Formula, System, Theory, Distance from Ta to Ga (the 4 nearest Ga) [Å], Stretching force constant between Ta and Ga (the 4 nearest Ga) [eV/Å²], Distance from Ta to As (the 6 nearest As) [Å], Stretching force constant between Ta and As (the 6 nearest As) [eV/Å²]
zinc-blende gallium monoarsenide, "Ta_i, q = +2, spin state 2S = 3", r2SCAN meta-GGA, 2.67, 4.7, 2.85, 2.4